Simulation summary

When Pt incorporated on the Pd sublattice (Pt_Pd) (next to 5 Al and 7 Pd) in Pd₅Al₃ [Pbam] (1/20 substitution) is calculated with DFT-r2SCAN, the density of states within about 0.4 eV of the Fermi level is 0.316 states/eV per atom.
We ran HSE06+D3(BJ) on CaPS3 [C2/m] and found that its onset of strong absorption (10 per μm) is 4.659 eV, its reflectance at 589 nm is 15.85 %, its refractive index at 589 nm is 2.323, its extinction coefficient at 589 nm is 0.000, its refractive index at 193 nm is 2.422 and its extinction coefficient at 193 nm is 1.391.
We ran DFT-r2SCAN on P incorporated on the O sublattice (P_O) (next to 1 Ru) in layered perovskite Sr₂RuO₄ [I4/mmm] (1/20 substitution) and found that its density of states within about 0.4 eV of the Fermi level is 0.577 states/eV per atom.
We ran DFT-PBEsol on Hf4Ti4C5 [R3m] and found that its elastic constant C44 is 97.81 GPa and its Poisson's ratio (Hill average) is 0.232.
When MnPd₄(001) surface [I4/m] (7.8-Å-thick slab) is calculated with DFT-r2SCAN (remark: not the ground state), the work function is 4.74 eV.
We ran DD-r2SCANH on Bi substituting for W in SrWO4 [C2/c] (1 in 4) and found that its computed widest gap near the Fermi level is 2.942 eV, its computed gap between filled and empty levels is 0.200 eV, its net spin moment of the cell is 1 μB and its largest spin moment on one atom is 0.419 μB.
We ran BEEF-vdW on the (100) surface of Cs2PdH4 [P42/mnm] (12.2 Å film) (remark: doubtful: it includes the strain energy of another functional's geometry) and found that its surface energy is 0.20 J/m².
When the (100) surface of Ba2Sr3Pd [Immm] (8.8 Å film) is calculated with HSE12, the density of states within about 0.2 eV of the Fermi level is 0.624 states/eV per atom.
We ran DD-r2SCANH on Lu substituting for Sc in YScIn2N4 [C2/m] (1 in 4) and found that its computed widest gap near the Fermi level is 2.295 eV and its computed gap between filled and empty levels is 2.295 eV.
When Ga₄AlN₂As₃ [R3m] is calculated with DFT-PBEsol, the energy of formation is -0.20 eV per atom.
We ran SevenNet-l3i5 (machine-learned potential) on Sc₃CuZn₂CdSi₂ [Amm2] and found that its transverse speed of sound in a polycrystal is 2.533 km/s and its elastic Debye temperature is 327.2 K.
When a neutral Cs-on-K antisite (Cs_K) in Cs₂K₂HgAs₂ [R3̄m] (28 atoms/cell) is calculated with PBE0, the computed widest gap near the Fermi level is 1.927 eV and the computed gap between filled and empty levels is 1.927 eV.
We ran EAM (force field) on Ti₂Al(001) surface [Pnma] (12.6-Å-thick slab) and found that its surface energy is 1.40 J/m².
When Hf2WIrO8 [Cmm2] is calculated with MACE-MPA-0 (machine-learned potential) (remark: without LO-TO splitting), the top optical phonon is 688 cm⁻¹.
We ran DFT-PBEsol on Pd incorporated on the Al sublattice (Pd_Al) in Heusler TaCo₂Al (1/8 substitution) and found that its substitution energy is 0.88 eV.
We ran DFT-HSE06 on Y₂PtTe(112̄0) surface [R3̄m] (8.2-Å-thick slab) and found that its computed band gap is 0.00 eV.